[ωB97M-V//r²SCAN+rVV10] adsorbed ZrCl4 on CH3-terminated amorphous SiO2, with 4.1 CH3 per nm² bonded to surface Si, adsorbed without dissociation, 0.69/nm² (remark: not checked against measurements; one small patch, and a learned potential made the glass; at best metastable, as a reacted form is lower in r2SCAN+rVV10): E_ads (negative for stable adsorption) = -1.08 eV
[RPBE-D3//r²SCAN+rVV10] AlMe3 adsorbed on hydroxylated α-Al2O3(1-102), with 4.1 terminal OH and 4.1 bridging OH per nm², adsorbed without dissociation, 0.82/nm² (remark: not checked against measurements; counts from the monomer, though the vapour can be largely dimers; at best metastable, as a reacted form is lower in r2SCAN+rVV10): E_ads (negative for stable adsorption) = -1.58 eV
[rev-vdW-DF2//r²SCAN+rVV10] SiMeCl3 adsorbed on Si(100)-(2×1), with one H on each dimer atom, coverage 0.85 per nm², intact (remark: not checked against measurements): E_ads (negative for stable adsorption) = -0.31 eV
[r²SCAN+rVV10] GeH4 on chlorine-terminated monoclinic HfO2(-111) with terminal and bridging Cl densities of 2.3 and 6.9 per nm², adsorbed without dissociation, 0.76/nm² (remark: not checked against measurements): E_ads (negative for stable adsorption) = -0.19 eV